amorphous HfO2 with 6.7 F atoms/nm², C atom (bonded to 3 H and C; one of 2 alike) of intact adsorbed acetylacetone (enol), surface coverage 0.84 nm⁻² by HSE06 ΔSCF on r2SCAN+rVV10 geometries (remark: not checked against measurements; one small patch, and a learned potential made the glass; the surface is metastable, as it has a lower form) -> C 1s binding energy shift referenced to gas-phase 2,4-pentanedione (C bonded to 3 H and C), mean over 2 such atoms 0.47 eV
hydroxylated α-cristobalite SiO2(101) (single silanols, 4.9 OH/nm²), C atom (in C7H15N2, which has no bond to the surface; bonded to 3 H and C; one of 2 alike) of reacted N,N'-dimethyl-2,4-pentanediimine (enamine) (turned into C7H15N2 (with H from the slab, with no bond to the surface)), surface coverage 0.61 nm⁻² by HSE06 ΔSCF on r2SCAN+rVV10 geometries (remark: not checked against measurements; other products may be lower) -> core-level C 1s binding-energy shift (relative to C bonded to 3 H and C in gaseous Hnacnac, a mean over 2 such atoms) 0.71 eV
bare TiO2 anatase (101) surface, C atom (in C9H21O3Ti; bonded to H, O and 2 C; C-O 1.41 Å, C-C 1.52 Å) of the adsorbed product of the step Ti(OiPr)4 → Ti(OiPr)3* + OiPr*, surface coverage 0.86 nm⁻² by PBEsol ΔSCF on r2SCAN+rVV10 geometries (remark: not checked against measurements; the product may have lower forms) -> core-level C 1s binding-energy shift (relative to C bonded to H, O and 2 C in gaseous Ti(OiPr)4) 0.76 eV
hydroxylated monoclinic ZrO2(-111), with 4.5 bridging OH per nm², C atom (in C6H18N3Ti; bonded to 3 H and N; one of 6 alike) of the adsorbed product of the step O-H* + Ti(NMe2)4 → O-Ti(NMe2)3* + HNMe2, coverage 0.75 per nm² by r2SCAN ΔSCF on r2SCAN+rVV10 geometries (remark: not checked against measurements; the product may have lower forms) -> ΔBE(C 1s) referenced to C with 3 H neighbors and one N neighbor in gaseous Ti(NMe2)4, 8-atom average -0.84 eV, initial-state part of the C 1s shift (relative to C bonded to 3 H and N in gaseous Ti(NMe2)4, a mean over 8 such atoms) 0.29 eV, final-state (screening) part of the C 1s shift (relative to C bonded to 3 H and N in gaseous Ti(NMe2)4, a mean over 8 such atoms) -1.13 eV
4H-SiC, (S_C–Si_C) defect complex, 4H polytype, charge +2, on the C site with 4 Si at 1.89 Å, atom: C with 4 Si at 1.84 to 1.90 Å, 3.1 Å from the defect by r2SCAN ΔSCF (remark: such values missed their lab check) -> C 1s binding energy shift with respect to the corresponding site in the pristine bulk 0.94 eV, C 1s core-level shift with respect to the site-averaged pristine bulk value 0.92 eV, C 1s BE shift due to initial-state effects, relative to the same lattice site in the pristine bulk 0.96 eV, screening contribution to the C 1s binding-energy shift with respect to the corresponding site in the pristine crystal -0.02 eV
Ru(0001) with a quarter monolayer of atomic oxygen adsorbed at hcp hollows in a (2×2) arrangement, C atom (bonded to H and 2 C, and to Ru of the surface; C-C 1.44 to 1.45 Å, C-surface Ru 2.40 Å) of intact adsorbed CpH, surface coverage 0.99 nm⁻² by r2SCAN ΔSCF on r2SCAN+rVV10 geometries (remark: not checked against measurements; a bond of the surface opens) -> core-level C 1s binding-energy shift (relative to C bonded to H and 2 C in gaseous CpH, 1.35 and 1.46 Å from its heavy neighbours, after adding the adsorbate-free surface's work function) -0.80 eV, initial-state part of the C 1s shift (relative to C bonded to H and 2 C in gaseous CpH, 1.35 and 1.46 Å from its heavy neighbours, after adding the adsorbate-free surface's work function) 2.39 eV, final-state (screening) part of the C 1s shift (relative to C bonded to H and 2 C in gaseous CpH, 1.35 and 1.46 Å from its heavy neighbours, after adding the adsorbate-free surface's work function) -3.19 eV
bare Cu(100), C atom (bonded to 3 H and N; one of 6 alike) of intact adsorbed HfCp(NMe2)3, coverage 0.99 per nm² by PBEsol ΔSCF on r2SCAN+rVV10 geometries (remark: not checked against measurements) -> C 1s CLS (ref.: C bonded to 3 H and N in HfCp(NMe2)3 gas, WF of adsorbate-free surface added) -0.40 eV
clean GaN(10-10), C atom (in C8H13Pt; bonded to 3 H and Pt; one of 2 alike) of reacted Pt(MeCp)Me3 (split into C8H13Pt (on Ga and N) and CH3 (on Ga)), surface coverage 1.01 nm⁻² by r2SCAN ΔSCF on r2SCAN+rVV10 geometries (remark: not checked against measurements; other products may be lower) -> core-level C 1s binding-energy shift (relative to C bonded to 3 H and Pt in gaseous Pt(MeCp)Me3) -0.39 eV, initial-state part of the C 1s shift (relative to C bonded to 3 H and Pt in gaseous Pt(MeCp)Me3) 0.94 eV, final-state (screening) part of the C 1s shift (relative to C bonded to 3 H and Pt in gaseous Pt(MeCp)Me3) -1.33 eV
N-incorporated SiO2 on the polar surfaces of 4H-SiC, C atom (bonded to 1 F at 1.43 Å and 3 Si at 1.90 to 1.96 Å; bonded to the added F; 0.9 Å into the 4H-SiC from the interface at the C face (000-1) of 4H-SiC) at a C dangling bond (backed by three Si) with added F (charge 0; 0.2 Å into the 4H-SiC from the interface at the C face (000-1) of 4H-SiC) in a stack by HSE06 ΔSCF (remark: atoms' shifts narrowly missed their lab check; one small model of the interface) -> C 1s core-level shift (CLS) referenced to the same atom in the defect-free cell 2.02 eV
clean Cu2O(111), C atom (in CH3; bonded to 3 H, and to O of the surface) of reacted GaMe3 (split into C2H6Ga (on O) and CH3O (with O from the slab, with no bond to the surface)), surface coverage 0.81 nm⁻² by PBEsol ΔSCF on r2SCAN+rVV10 geometries (remark: not checked against measurements; another termination may be more stable; the surface is metastable, as it has a lower form; includes a rearrangement of the slab; other products may be lower; less sure, as electrons probably drifted into a level that the hole pulls down) -> C 1s binding energy shift with respect to C bound to 3 H and one Ga in gaseous trimethylgallium 1.36 eV
β-Si3N4(10-10) with 4.5 NH2 and 4.5 NH per nm², C atom (bonded to 3 H and N; one of 8 alike) of intact adsorbed Hf(NMe2)4, coverage 0.76 per nm² by HSE06 ΔSCF on r2SCAN+rVV10 geometries (remark: not checked against measurements) -> core-level C 1s binding-energy shift relative to C bonded to 3 H and N in gaseous Hf(NMe2)4, a mean over 8 such atoms -1.96 eV
clean Mo(110), C atom (bonded to O and 2 C, and to Mo of the surface; C-O 1.40 Å, C-C 1.46 to 1.51 Å, C-surface Mo 2.22 Å; one of 2 alike) of intact adsorbed Ru(acac)3, surface coverage 0.65 nm⁻² by r2SCAN ΔSCF on r2SCAN+rVV10 geometries (remark: not checked against measurements; partly dissociated, with a bond stretched by over 18%; at best metastable, as a reacted form is lower) -> shift in C 1s core ionisation energy (binding energy plus adsorbate-free surface work function) relative to carbon attached to 4 H in CH4 gas -1.00 eV, carbon 1s chemical shift (initial-state part, relative to carbon bonded to 4 H in CH4 vapour, after adding the work function of the surface without adsorbates) 3.27 eV, final-state (FS) term of the C 1s CLS (ref. C bound to 4 H in CH4 gas, adsorbate-free surface WF added) -4.27 eV
clean Ir(111), C atom (in C6H18N3Si; bonded to 3 H and N; C-N 1.45 Å) of reacted SiH(NMe2)3 (split into C6H18N3Si (on Ir) and H (on Ir)), surface coverage 0.98 nm⁻² by r2SCAN ΔSCF on r2SCAN+rVV10 geometries (remark: not checked against measurements; other products may be lower; the hole is probably overscreened in this small cell) -> EB(C 1s) + Φ(adsorbate-free surface) − EB(C 1s, C bonded to 3 H and N in gas-phase SiH(NMe2)3) 0.09 eV
hydroxyl-terminated α-Al2O3(0001) at a bridging OH coverage of 15.3 nm⁻², C atom (in a molecule with no bond to the surface; bonded to 3 H and C; one of 8 alike) of intact adsorbed Hf(NEt2)4, surface coverage 0.73 nm⁻² by PBEsol ΔSCF on r2SCAN+rVV10 geometries (remark: not checked against measurements) -> core-level C 1s binding-energy shift (relative to C bonded to 3 H and C in gaseous Hf(NEt2)4) -0.79 eV
amorphous InGaZnO4 with 6.9 OH per nm², C atom (in C7H12NOZr; bonded to 3 H and N; one of 2 alike) of the adsorbed product of the step O-Zr(C5H5)(NMe2)2* + H2O → O-Zr(C5H5)(NMe2)(OH)* + HNMe2 (earlier: ZrCp(NMe2)3 binds at O-H and loses NMe2 as HNMe2), coverage 0.86 per nm² by HSE06 ΔSCF on r2SCAN+rVV10 geometries (remark: not checked against measurements; one small patch, and a learned potential made the glass; the surface is metastable, as it has a lower form; the product may have lower forms) -> C 1s core-level shift relative to C bonded to 3 H and N in gas-phase ZrCp(NMe2)3 -0.44 eV